DFT results

[r²SCAN] FeSi-type ruthenium monosilicide: elongation of the Wulff polyhedron = 1, degree of flatness of the equilibrium particle shape = 1, Wulff-shape surface energy Σγ_hkl A_hkl/ΣA_hkl = 2.347 J/m2, formation energy of a 5-nanometer particle = -0.419 eV atom⁻¹
[r2SCAN+rVV10] BaCuGa3 (Cmcm): elongation of the Wulff polyhedron = 1.02, degree of flatness of the equilibrium particle shape = 1.02, Wulff area fraction of the main facet family = 30 %, Wulff-shape surface energy Σγ_hkl A_hkl/ΣA_hkl = 0.923 J/m2, formation energy of a 5-nanometer particle = -0.250 eV atom⁻¹, Wulff shape sphericity Ψ = 0.95
[r²SCAN] X2-LSO (C2/c): elongation of the Wulff polyhedron = 1.139, degree of flatness of the equilibrium particle shape = 1.13, Wulff area fraction of the main facet family = 19 %, Wulff-shape surface energy Σγ_hkl A_hkl/ΣA_hkl = 1.31 J/m2, formation energy of a 5-nanometer particle = -3.483 eV atom⁻¹, Wulff shape sphericity Ψ = 0.92
[r²SCAN] β-K2SO4-type barium orthosilicate: elongation of the Wulff polyhedron = 1.024, degree of flatness of the equilibrium particle shape = 1.16, Wulff area fraction of the main facet family = 24 %, Wulff-shape surface energy Σγ_hkl A_hkl/ΣA_hkl = 0.79 J/m2, formation energy of a 5-nanometer particle = -3.163 eV atom⁻¹, Wulff shape sphericity Ψ = 0.94